Calculated properties

According to HSE06 on r2SCAN geometries, an O atom (bonded to 3 In and 1 Zn; 3.27 Å from the defect) at interstitial H (charge -1; as a hydroxyl; nearest metals In at 2.6 Å, Zn at 2.6 Å, In at 2.6 Å, Zn at 2.7 Å and In at 2.9 Å) in a-InZnO (In:Zn = 1:1) (remark: such values missed their lab check; a learned potential made the glass; it may ionize in a larger cell; metals trap two of the electrons, and in HSE06 such forms are almost never as stable as charge +1) has a quadrupole coupling C_Q of ¹⁷O of -1.88 MHz.
According to rev-vdW-DF2//r2SCAN+rVV10, the ligand transfer F* + Hacac → acac* + HF, which hands acac to a top Al atom (originally bonded to 4 F and 2 O) on AlOF (amorphous) (lateral cell area of 1.39 nm²) (remark: r2SCAN+rVV10 missed its lab check on barriers; a higher saddle may lie on the way; a lower path may exist; one site of one small amorphous model; the barrier may be largely the molecule's release from another site; the starting site has a lower form) has an activation barrier (from the adsorbed state) of 2.09 eV and a transition-state energy (relative to the separated reactants) of 0.93 eV.
According to r2SCAN-D4//PBE0-D3(BJ), the gas-phase reaction Ge(tBu)Cl3 → GeCl3 + tBu has a bond dissociation enthalpy at 298 K of 269.7 kJ/mol.
According to r2SCAN, a Ga atom (neighbours O at 1.89, 1.93, 1.94, 1.99 and 2.06 Å; nearest metal Zn at 2.69 Å; 3.8 Å from the defect) at an O vacancy (charge +1; the missing O was bonded to 3 Ga; nearest metals Ga at 1.6 Å, Ga at 1.7 Å, Ga at 2.6 Å, Ga at 3.3 Å and Ga at 3.4 Å) in a-GaZnO (Ga:Zn = 5:1) (remark: a learned potential made the glass; the structure isn't a minimum in HSE06; this form is never the stable one in HSE06) has a net s spin on the atom (in its PAW sphere) of -0.001 electrons, a net p spin on the atom (in its PAW sphere) of -0.001 electrons and a net d spin on the atom (in its PAW sphere) of 0.000 electrons.